Calculated properties

Compound	Symmetry	Case	Method	Remark	Result	measured
Cs2TeCl4IBr	I4mm	-	r²SCAN	-	volume 36.3 Å³ per atom	-
MgCdSn2P4	I-4	-	r²SCAN	-	formation energy -0.29 eV per atom	-
Ca3YLu2Rh6	Cmmm	-	PET-OMat-S (machine-learned potential)	without LO-TO splitting	highest zone-center phonon 225 cm⁻¹	-
TiCuIn	P6_3/mmc	-	SevenNet-l3i5 (machine-learned potential)	-	formation energy -0.15 eV per atom	-
cubic CaSiO3 perovskite	Pm-3m	-	HSE06+BSE	-	refractive index at 589 nm with excitons 1.941	CaSiO3 (phase not stated): refractive index = 1.61
Cd2HgSeTe2	Imm2	-	LDA	without LO-TO splitting	highest zone-center phonon 178 cm⁻¹	-
LiZnPSe4	I-4	-	r²SCAN	-	electron effective mass 1.03 electron masses	-
Mo3N	P6_322	lattice parameters set to Ti3N values	LDA	-	density of states within about 0.2 eV of the Fermi level 0.692 states/eV per atom	-